Simulation summary

Within revPBE, a (001)-oriented film of HfNi4As2 (roughly 8 angstroms thick, using the ordered phase's crystallographic axes, outermost nickel atoms replaced by iron) is found to have a workfunction of 3.93 eV.
Within LDA, a 2D sheet of ScGe2SbS5 (P3m1) (number of layers: 2) (remark: doubtful) is found to have a workfunction of 4.35 eV.
Measurements on NiSi (Pnma) find a work function of 4.84 eV. Within PBEsol, B20 NiSi(0 0 1) (4.5 Å thick film) is found to have a workfunction of 4.80 eV.
Within PBE, the (100) surface of Fe2CoNi (I-4m2) (7.0 Å film) is found to have a workfunction of 4.40 eV.